Simulation summary

ScSi (Cmcm), Si vacancy | PBEsol (remark: the same calculation in r2SCAN missed its lab check on diffusion in compounds) | effective E<sub>f</sub> of the defect in stoichiometric material at 300 °C 2.27 eV
V_O defect in the interface region of a-Al<sub>2</sub>O<sub>3</sub> on a-InGaZn<sub>4</sub>O<sub>7</sub>, 5.1 Å into the amorphous Al2O3 from interface 2, at a site bonded to 3 Al | HSE06 (remark: one site in one model) | total spin magnetic moment (q = +2) 0.00 μB | nearest Al–Al spacing across the vacancy for q = +2 3.13 Å
polar orthorhombic (Pca21) ZrO2 with Se on 6.25% of the anion sites, stress-free, Zr32O60Se4 cell, single domain, axis 1 the long one and 3 along the polarization as counted from fluorite | r2SCAN+rVV10 (remark: not checked against measurements) | stiffness tensor element c<sub>44</sub> 53 GPa | stiffness tensor element c<sub>55</sub> 76 GPa | stiffness tensor element c<sub>66</sub> 101 GPa
beta-Si<sub>3</sub>N<sub>4</sub> (P6<sub>3</sub>/m), point defect Mn<sub>Si</sub>, charge +1, spin 1, about Cs symmetry, nucleus: Si with 4 N at 1.72 to 1.77 Å, 3.11 Å from the atom with the most spin, mean of 2 alike | HSE06 | Voronoi spin population of the atom 0.007 electrons | PAW-sphere s spin population of the atom 0.001 electrons | p-orbital spin population in the atom's PAW sphere 0.004 electrons | atomic d spin population ρ<sub>d</sub> (PAW sphere) 0.001 electrons
Co located at the Σ5 (001) twist grain boundary of fcc Cu, most stable site, one solute atom per 0.64 nm² | r2SCAN | shortest Co-Cu distance from the solute 2.59 Å | Q<sub>Bader</sub>(Co solute) 0.24 e | m<sub>Hirshfeld</sub> of the Co solute 1.93 μB | Voronoi cell volume of the Co solute 13.1 Å^3
Si dangling bond with mixed back-bonding (two O, one Si) near SiO<sub>2</sub>-covered Si(001), model 2, 0.9 Å into the amorphous SiO2 from interface 1, total charge 0, reaction: Si• + HF → Si-F + H | HSE06 (remark: one path at one site in one model; a route with other bond changes is lower; the released atom ends up bonded, not free; an end point may not be fully relaxed; more than one step, with one saddle converged; the path dips below its start; not checked against measurements) | forward barrier height 1.00 eV
bare Mo(110) surface, reaction MoO2Cl2 → MoOCl2* + O* at a full inhibitor layer of butanoic acid (bound by nPrCOOH → C4H7O* + O* + ½ H2; 3.9 per nm²), 1.54 nm² cell | rev-vdW-DF2//r2SCAN+rVV10 (remark: not checked against measurements; the inhibitors move aside, over an unknown barrier) | final-state energy with products adsorbed, relative to reactants at infinite separation -1.91 eV
the aqueous cleavage of the Si-F bond of Si(OH)3-F by H3PO4, 3 further explicit waters, etchant at 1 mol/L, associative path | PBE0-D3(BJ)/SMD//B3LYP-D4 (remark: this method missed its lab check) | G(reactant complex) − G(separated reactants) at 25 °C 7.1 kJ/mol | free energy of the Si–O bond-forming transition state TS1 relative to the isolated reactants at 25 °C 33.2 kJ/mol | relative Gibbs energy of the intermediate adduct (25 °C, separated reactants taken as zero) 22.0 kJ/mol | G<sub>rel</sub> of transition state 2 (H transfer and Si–F bond rupture, 25 °C, zero at the isolated reactants) 64.5 kJ/mol | G(product complex) − G(separated reactants) at 25 °C 23.6 kJ/mol
a-In-Ga-O (cation ratio In:Ga = 3:1), O atom (bonded to 2 In and 1 Ga; 2.03 Å from the defect) at interstitial H (charge +1; as a hydroxyl; nearest metals In at 2.6 Å, In at 2.7 Å, In at 2.8 Å, Ga at 2.9 Å and In at 3.5 Å) | r2SCAN (remark: such values missed their lab check; a learned potential made the glass) | ¹⁷O quadrupolar coupling constant C_Q 3.46 MHz | EFG asymmetry parameter η 0.42
a-SiO<sub>2</sub> surface with OH coverage of 4.1 nm⁻², etch step (*O)3SiF + CF4(g) → (*O)2SiF2 + *OCF3 (CF4 breaking the Si-O back bond), at the Si that starts bonded to F at 1.56, O at 1.61, O at 1.62 and O at 1.63 Å, whose 1.63 Å bond breaks, 1.45 nm² cell | transition-state theory on r2SCAN+rVV10 (remark: this method missed its lab check on barriers; one patch of a glass that a learned potential made; one site of one small amorphous model; the surface is metastable, as it has a lower form) | log₁₀ of the barrier-crossing rate (s⁻¹ per free site) from the gas phase at 25 °C and 1 Torr -39.2 | log₁₀ of the barrier-crossing rate (s⁻¹ per free site) from the gas phase at 250 °C and 1 Torr -21.4 | log₁₀ of the barrier-crossing rate (s⁻¹ per free site) from the gas phase at 600 °C and 1 Torr -11.7 | common logarithm of the rate coefficient in s⁻¹ for crossing the barrier from the adsorbed state at 25 °C -38.8 | common logarithm of the rate coefficient in s⁻¹ for crossing the barrier from the adsorbed state at 250 °C -17.0 | common logarithm of the rate coefficient in s⁻¹ for crossing the barrier from the adsorbed state at 600 °C -5.4
amorphous WO3 with 4.1 OH per nm² (a model of tungsten's native oxide), reaction [C4H10O3P]* + Ru(tmm)(CO)3 → [C4H10O3P]Ru(tmm)(CO)2* + CO (Ru(tmm)(CO)3 = tricarbonyl(trimethylenemethane)ruthenium) at a full inhibitor layer of butylphosphonic acid (bound by BuPO3H2 + OH* → PC4H10O3* + H2O; 1.4 per nm²), less one molecule per cell,, 1.46 nm² cell, gas at 10 Pa | transition-state theory on rev-vdW-DF2//r2SCAN+rVV10 (remark: not checked against measurements; an unconfirmed saddle; one patch of a glass that a learned potential made; with estimated vibrations) | base-10 logarithm of the unimolecular rate constant from the adsorbed state in s⁻¹ at 250 °C -7.5
Si, point defect Mn<sub>i</sub>, net spin 4 μB at charge +1 and 3 μB at charge 0 | HSE06 (remark: the carrier changes its orbital on the way; such barriers missed their lab check, and real ones can be far lower) | E<sub>b</sub> (Marcus), electron capture, q = +1 0.04 eV
C–F bond cleavage in chemisorbed CF, leaving C and F adatoms on Ir(211) | r2SCAN+rVV10//rev-vdW-DF2 (remark: not checked against measurements) | ΔE<sub>r</sub> (each adsorbed species calculated separately) -0.34 eV
benzene adsorbed on amorphous Si2N2O with 1.7 NH2, 3.4 OH and 3.4 NH per nm², coverage 0.85 per nm², intact | rev-vdW-DF2//r2SCAN+rVV10 (remark: not checked against measurements; one small patch, and a learned potential made the glass; the surface is metastable, as it has a lower form) | adsorption energy, defined as E(adsorbate/surface) − E(surface) − E(free adsorbate) -0.44 eV
a-Ga-Zn-O (cation ratio Ga:Zn = 1:5), Ga atom (neighbours O at 1.80, 1.81 and 1.87 Å; nearest metal Ga at 2.67 Å; 1.4 Å from the defect) at an O vacancy (charge +1; the missing O was bonded to 2 Ga and 1 Zn; nearest metals Ga at 1.4 Å, Ga at 1.7 Å, Zn at 2.6 Å, Zn at 3.1 Å and Zn at 3.2 Å) | r2SCAN (remark: a learned potential made the glass; the structure isn't a minimum in HSE06; this form is never the stable one in HSE06) | integrated s spin density within the atom's PAW sphere 0.034 electrons | p-orbital spin population in the atom's PAW sphere 0.079 electrons | spin-up minus spin-down d occupation in the atom's PAW sphere 0.017 electrons
Mo-site Ir in free-standing 2H-MoS<sub>2</sub> single layer | HSE06 (remark: such sites, shapes and spins missed their lab check) | μ<sub>spin</sub>, net, at charge 0 1 μB | separation between the Ir atom and its closest neighbour, S, for q = 0 2.33 Å | net atomic charge of Ir from Bader analysis, charge state 0 0.39 e | μ<sub>spin</sub>, net, at charge -1 0.0 μB | separation between the Ir atom and its closest neighbour, S, for q = -1 2.29 Å | net atomic charge of Ir from Bader analysis, charge state -1 0.31 e
H adatom on a freestanding GaTe monolayer | r2SCAN+rVV10 (remark: the same atoms are lower as another defect; such values missed their lab check) | transition level ε(0/+1) measured from the VBM 1.10 eV | transition level ε(0/+1) measured down from the CBM 0.74 eV | CTL (+1/0) w.r.t. vacuum -4.43 eV | transition level ε(-1/0) measured from the VBM 1.53 eV | transition level ε(-1/0) measured down from the CBM 0.32 eV | CTL (0/-1) w.r.t. vacuum -4.01 eV
MoCl<sub>5</sub> + CH<sub>3</sub>CH(CH<sub>3</sub>)OH → Mo(CH<sub>3</sub>CH(CH<sub>3</sub>)O)Cl<sub>4</sub> + HCl (protonolysis, gas phase) | ωB97X-D3(BJ) | length of the reacting Mo–Cl bond in the first reactant 2.28 Å | Mayer bond order of the reacting Mo-Cl bond in the first reactant 1.13 | net charge on the Mo atom in reactant 1 by Hirshfeld partitioning 0.65 e | bond distance d(H–O) (reactant 2, reacting bond) 0.96 Å | Mayer's bond order for the reacting hydrogen-oxygen bond in the second-listed reactant 0.98
rutile TiO<sub>2</sub> with 2 Ti replaced by Sc and 1 oxygen vacancy in a supercell of 8 formula units, lowest arrangement found, (101) film clamped to the lattice of IrO2, space group P1, the ideal rutile cell's axes | LDA (remark: not checked against measurements) | a-axis length 4.604 Å | b-axis lattice constant 4.442 Å | c lattice parameter 3.044 Å | cell volume per formula unit 31.06 Å^3 | largest cell-angle deviation Δθ<sub>max</sub> from 90° 3.2 deg
α-Ga<sub>2</sub>O<sub>3</sub>, point defect C<sub>O</sub> | DD-RSH-CAM | r<sub>min</sub>(C–Ga), charge state q = -2 1.90 Å | distance of the C atom from the lattice site, charge -2 0.05 Å
Ru(0001) with one hcp-bound O atom per four top-layer Ru atoms (2×2 periodicity), surface Ru atom (bonded to 9 Ru, and to N of the adsorbate; 1.2 Å below the adsorbate-free surface's top heavy atom) beside reacted N2O (split into N2 (on Ru) and O (on Ru)), coverage 0.99 per nm² | r2SCAN on r2SCAN+rVV10 geometries (remark: other products may be lower) | ground-state Bader charge of Ru 0.14 e | net Bader charge of the core-ionized ruthenium atom, core-hole charge included -0.15 e
otherwise H-saturated Si(001)(2×1), reaction SiH3Cl(g) → SiH3* + Cl* (dissociative adsorption) at the two atoms of one dimer (bare Ge and bare Ge), 2.36 nm² cell | r2SCAN+rVV10 | Si-Ge internuclear distance across the new bond in the optimized product structure 2.38 Å | Cl-Ge internuclear distance across the new bond in the optimized product structure 2.19 Å
gaseous RuMe3, name: trimethylruthenium | PBE0-D3(BJ)//ωB97X-D3(BJ) (remark: not checked against measurements) | vertical IE 7.37 eV | adiabatic ionization energy 7.27 eV | vertical electron affinity (VEA) 0.66 eV | adiabatic electron affinity (AEA) 0.76 eV | first VDE of the corresponding monoanion 0.74 eV
native-oxide model for ruthenium consisting of a disordered RuO<sub>2</sub> layer on Ru(0001) with 3.8 OH per square nanometre, reaction MoCl5 → MoCl4* + Cl* at a full inhibitor layer of bis(dimethylamino)dimethylsilane (bound by SiMe2(NMe2)2 + H* → SiC4H12N* + C2H7N; 1.9 per nm²), 1.57 nm² cell | r2SCAN+rVV10 (remark: not checked against measurements; one patch of a glass that a learned potential made; other bonds change too) | final-state energy with products adsorbed, relative to reactants at infinite separation -2.13 eV
amorphous In-Ga-Zn oxide (In:Ga:Zn = 5:1:6), Zn atom (bonded to 4 O; 3.35 Å from the defect) at an O vacancy (charge +2; the missing O was bonded to 3 In; nearest metals In at 2.3 Å, In at 2.5 Å, In at 3.0 Å, In at 3.2 Å and In at 3.3 Å) | LAK on r2SCAN geometries (remark: such values missed their lab check; a learned potential made the glass; includes a lasting rearrangement of the glass) | nuclear quadrupole coupling constant C_Q of ⁶⁷Zn 20.3 MHz
Mo(HCl)(NH2)Cl3 adsorbed on Mo/N-terminated β-Mo2N(001) | rev-vdW-DF2 | Bader net charge Q<sub>ads</sub> -1.09 e | adsorption-induced work function change at a coverage of one adsorbate per 1.08 nm² -0.45 eV | wavenumber of the stiffest harmonic adsorbate mode 3388 cm⁻¹
Nb5Si3 (I4/mcm), r2SCAN structure | HSE06 + Boltzmann transport with a constant mean free path (remark: the same calculation in r2SCAN missed its lab check) | low-field ordinary Hall constant at 295 K for a field applied along the a direction (positive if hole-like) -4.57 ×10⁻¹⁰ m³/C | ordinary weak-field Hall coefficient at 295 K with the field along the c axis (negative for electron-like carriers) -6.50 ×10⁻¹⁰ m³/C | direction-averaged ordinary low-field Hall coefficient R<sub>H</sub> at 295 K (negative for electrons) -5.21 ×10⁻¹⁰ m³/C
antiparallel bilayer of MoSe2 midway between AbA BaB and AbA CbC stacking, sites lettered from the bottom, anions in capitals | rev-vdW-DF2 in Quantum ESPRESSO on VASP's geometries (remark: not checked against measurements; sensitive to the choice of valence shells) | energy relative to AbA BaB stacking 21.64 meV per unit cell
am-InGaZnO<sub>4</sub>, O atom (bonded to 2 Ga and 1 Zn; 3.87 Å from the defect) at interstitial H (charge +1; as a hydroxyl; nearest metals Zn at 2.4 Å, In at 2.7 Å, In at 2.9 Å, Zn at 2.9 Å and In at 2.9 Å) | LAK on r2SCAN geometries (remark: such values missed their lab check; a learned potential made the glass; includes a lasting rearrangement of the glass) | ¹⁷O quadrupolar coupling constant C_Q 3.94 MHz
gas-phase dissociation TaF5(thf) → TaF5 + THF, thf: tetrahydrofuran | PBE0-D3(BJ)//ωB97X-D3(BJ) (remark: not checked against measurements) | BDE at 0 K 1.20 eV
NiSi (Pnma), free-standing 1.11 nm thick (001) film, 16 atomic layers, both faces Si-terminated and cut 0.59 Å above the next Ni layer, 300 K, current along [010] | RPBE on rescaled r2SCAN geometries (remark: not checked against measurements) | width-normalised ballistic conductance for a chemical potential shift of -0.2 eV 7.75 G₀/nm | width-normalised ballistic conductance for a chemical potential shift of -0.1 eV 7.53 G₀/nm | width-normalised ballistic conductance for a chemical potential shift of +0.1 eV 7.74 G₀/nm | width-normalised ballistic conductance for a chemical potential shift of +0.2 eV 8.73 G₀/nm
the aqueous conversion of [MoO2(HPO4)(OH)(H2O)2]⁻ (distorted octahedral, singlet, ligand bound by 1 phosphoryl O, protonated at phosphoryl O) to [MoO2(HPO4)(OH)(H2O)]⁻ (octahedral, singlet, ligand bound by 2 phosphoryl O, protonated at phosphoryl O), balanced by liquid water; ligand, in any protonation state: phosphate | ωB97M-V/SMD//B3LYP-D4 with no outer waters (remark: not checked against measurements) | ΔG⦵ at 25 °C -8.2 kJ/mol